Task: estimate the r2SCAN result for the (103) surface plane of CdRh2Si [P4/mmm].
Answer: E_surf 1.59 J/m2

Task: estimate the r2SCAN result for AlNb6Os [Pm-3].
Answer: compression modulus 203 GPa